adsorbate-free Ru(0001), surface Ru atom (bonded to 9 Ru, and to N of the adsorbate; 0.1 Å above the adsorbate-free surface's top heavy atom; one of 2 alike) beside intact adsorbed Ti(NMe2)4, at a coverage of 0.99/nm² by PBEsol ΔSCF on r2SCAN+rVV10 geometries (remark: its lab check passed, but had no case like this) → Ru 3d5/2 binding energy (referenced to the Fermi level, calibrated to one measured line) 279.84 eV, Ru 3d5/2 core-level shift with respect to the substrate line -0.15 eV